compound; space group; system; method; remark; result
interstitially incorporated Ga in amorphous Ga2O3; -; cell average, taking the minimum-energy configuration from each cell; HSE06 on r2SCAN geometries; "not checked against measurements; a learned potential made the glass; charge or spin leaves the guest in some cells; an electronic state is unsure; a charge between them is left out, as it didn't stay on the guest"; transition level above valence band (+3/+1) 3.07 eV
isolated Ti adatom on a freestanding 2H-phase WSe2 monolayer biaxially stretched by 4%; -; -; HSE06; "a charge is only barely stable; such values missed their lab check"; "transition level above valence band (+2/+1) 0.13 eV; transition level below conduction band (+2/+1) 1.35 eV; transition level relative to the vacuum level (+2/+1) -5.46 eV"
cubic perovskite strontium titanium oxide; -; Ce incorporated on the Sr sublattice (CeSr); r2SCAN with HSE06 band edges; "less sure for a partly filled d or f shell; the host's gap is unsure; not checked against measurements"; "transition level above valence band (+2/+1) 1.93 eV; transition level below conduction band (+2/+1) 1.40 eV"
PbZrO3; Pbam; Cr on Zr's site; G0W0 from r2SCAN + r2SCAN relaxation energies; "less sure for a partly filled d or f shell; a charge may not be stable; the host's gap is unsure; not converged with the cell's size; not checked against measurements"; transition level above valence band (+2/+1) 0.99 eV
interstitial O in amorphous In-Zn oxide (In:Zn = 2:1); -; at a site where it rests at charge 0 as a peroxide ion, with O bonded to In at 2.21 Å, In at 2.27 Å, In at 2.27 Å, and O bonded to In at 2.09 Å, In at 2.36 Å, In at 2.64 Å; HISS; "a learned potential made the glass; not checked against measurements, and a related check on crystals missed; a single hole may be bound too weakly; one site in one model; includes a lasting rearrangement of the glass"; transition level above valence band (-1/-2) 1.09 eV
monoclinic BiSbTe3; P2/m, no. 10; Ga incorporated on the Bi sublattice (GaBi), ordered alloy; r2SCAN+rVV10 with HSE06 band edges; "an unsure finite-size correction; spin-orbit coupling matters here, and is left out; a charge may not be stable; a lower state may be missing; this method missed its lab check"; "transition level above valence band (-1/-2) 0.42 eV; transition level below conduction band (-1/-2) 0.19 eV"
rutile tin(IV) oxide; P42/mnm, no. 136; Cu incorporated on the Sn sublattice (CuSn), net magnetization 3 μB (q = 0), 2 μB (q = -1); r²SCAN; "the spin is unsure; this method missed its lab check"; "transition level above valence band (0/-1) 0.19 eV; transition level below conduction band (0/-1) 1.58 eV"
rhombohedral bismuth triselenide; R-3m, no. 166; Ge incorporated on the Bi sublattice (GeBi); HSE06; "spin-orbit coupling matters here, and is left out; this method missed its lab check"; "transition level above valence band (+1/-1) 0.37 eV; transition level below conduction band (+1/-1) 0.47 eV"
monoclinic scandium aluminum nitride ScAl7N8; Cm, no. 8; B incorporated on the N sublattice (BN), alloy with ordered site occupancy, 2a crystallographic site with 4 adjacent aluminum atoms, 1.94 Å away on average; DD-RSH-CAM; "an unsure finite-size correction; a charge may not be stable"; "transition level above valence band (+6/+5) 1.43 eV; transition level below conduction band (+6/+5) 4.58 eV"
monoclinic hafnium dioxide; -; S-Sn pair (SO–SnHf), most stable configuration of each charge state; HSE06; "its two charges lie on unlike sites or axes; not checked against measurements"; "transition level above valence band (0/-2) 4.59 eV; pressure coefficient of the transition level's height above the valence band (0/-2) 30 meV/GPa; pressure coefficient of the transition level's depth below the conduction band (0/-2) -29 meV/GPa"
beta-Ga2O3; C2/m; Ti on Ga's site next to a vacancy of O, on the Ga site with 6 O neighbours at a mean 2.00 Å and the O site with 4 Ga neighbours at a mean 2.01 Å, net spin 1 μB at charge +2 and 0 μB at charge +1, in a metastable form at charge +1; HSE06; "one charge is never the lowest (negative U); it has rearranged away from the named sites; the pair isn't bound at some charges"; "transition level above valence band (+2/+1) 2.53 eV; transition level below conduction band (+2/+1) 1.68 eV"
cubic S3SeZn4; P-43m, no. 215; C incorporated on the S sublattice (CS), ordered alloy; DD-RSH-CAM; a charge may not be stable; "transition level above valence band (+4/+3) 0.24 eV; transition level below conduction band (+4/+3) 3.47 eV"